DFT results

β-gallia, point defect Sr_Ga, charge 0, spin 1/2, on the Ga site with 6 O at a mean 2.00 Å, about C1 symmetry, nucleus: Sr with 7 O at 2.25 to 2.95 Å, part of the defect, 2.39 Å from the atom with the most spin; PBEsol on HSE06 geometries (remark: a lower, rearranged state exists; the isotropic part lacks core polarization); isotropic HFC of ⁸⁷Sr 1.58 MHz; ⁸⁷Sr anisotropic hyperfine coupling b (A∥ = a + 2b) -5.93 MHz
wurtzite GaN (space group P63mc), Sr on Ga's site, charge +1, spin 1, about Cs symmetry, nucleus: Sr with 5 N at 2.30 to 3.00 Å, part of the defect, 2.34 Å from the atom with the most spin; PBEsol on HSE06 geometries (remark: rough, as it's sensitive to the k-mesh; the isotropic part lacks core polarization); isotropic HFC of ⁸⁷Sr 13.2 MHz; ⁸⁷Sr anisotropic hyperfine coupling b (A∥ = a + 2b) -4.80 MHz
hexagonal lanthanum(III) oxide, Sr_La-Si_La complex, charge +1, spin 1/2, about C1 symmetry, nucleus: Sr with 6 O at 2.40 to 2.78 Å, part of the defect, 5.51 Å from the atom with the most spin; PBEsol on HSE06 geometries (remark: a lower, rearranged state exists; the isotropic part lacks core polarization); isotropic HFC of ⁸⁷Sr 0.30 MHz; ⁸⁷Sr anisotropic hyperfine coupling b (A∥ = a + 2b) -0.07 MHz
tetragonal strontium titanium oxide, point defect Au_Ti, charge -2, spin 1/2, about C1 symmetry, nucleus: Sr with 11 O at 2.55 to 2.91 Å, 3.4 Å from the atom with the most spin; PBEsol on HSE06 geometries (remark: this charge is never the stable one; some of the distortion may be the host's own; the isotropic part lacks core polarization); isotropic HFC of ⁸⁷Sr 0.68 MHz; ⁸⁷Sr anisotropic hyperfine coupling b (A∥ = a + 2b) -0.03 MHz
monoclinic ZrO2 (space group P21/c), Sr on Zr's site next to a vacancy of O, charge +1, spin 1/2, on the O site with 3 Zr at a mean 2.09 Å, about C1 symmetry, nucleus: Sr with 7 O at 2.29 to 3.01 Å, part of the defect, 4.24 Å from the atom with the most spin; r²SCAN on HSE06 geometries (remark: this charge is never the stable one; the isotropic part lacks core polarization); isotropic HFC of ⁸⁷Sr -4.69 MHz; ⁸⁷Sr anisotropic hyperfine coupling b (A∥ = a + 2b) -1.96 MHz